Simulation summary

Calculations on L21 AlMnRh$_{2}$ with r²SCAN yield a vibrational Helmholtz free energy at 50 K of 39 meV per atom, a vibrational Helmholtz free energy at 100 K of 37 meV per atom, a vibrational Helmholtz free energy at 200 K of 23 meV per atom, a vibrational Helmholtz free energy at 298 K of -1 meV per atom, a vibrational Helmholtz free energy at 600 K of -116 meV per atom and a vibrational Helmholtz free energy at 1000 K of -328 meV per atom.